Calculated properties

MgLuNO (space group P4/mmm)
functional: GGA-PBEsol
C44: 132.1 GPa
Hill-averaged Poisson ratio: 0.190
polycrystalline P-wave velocity: 6.481 km s⁻¹
isotropic aggregate VS: 4.008 km s⁻¹
Debye temperature from elastic wave velocities: 578.8 K

Hf2GaN (space group R-3m, #166), (11-20)-oriented surface, slab thickness = 6.4 Å
functional: r²SCAN
surface energy σ: 2.01 J m⁻²

Ga3N2P (space group P3m1, #156), (11-20)-oriented surface, slab thickness = 6.8 Å
functional: LDA
CBM depth below vacuum: 4.52 eV

Sc4Au3Cu (space group P4/mmm, #123)
functional: GGA-PBEsol
electronic DOS in a window of about ±0.4 eV centered on the Fermi energy: 0.847 states/eV per atom

Nb3CrAl2C2 (space group P3m1, #156)
functional: PET-OMat-S (machine-learned potential)
C44: 126.1 GPa
Hill-averaged Poisson ratio: 0.232
polycrystalline P-wave velocity: 7.014 km s⁻¹
isotropic aggregate VS: 4.145 km s⁻¹
Debye temperature from elastic wave velocities: 567.6 K

Mn4PdPtNi6 (space group C2/m, #12)
functional: MACE-MPA-0 (machine-learned potential)
formation energy from the elements: -0.12 eV per atom

Co2Te2ClBr (space group Pmm2, #25), neutral Te-on-Co antisite defect (TeCo) (next to 2 Br and 4 Te), 24-atom host supercell, chemical potentials taken from the elemental phases
functional: HSE06
remark: doubtful: it includes the strain energy of another functional's geometry
energy of formation: 1.66 eV

Ti2GaC (space group R3m, #160), N dopant on a C site (NC), 1/7 substitution
functional: GGA-PBEsol
energy of substitution: -2.22 eV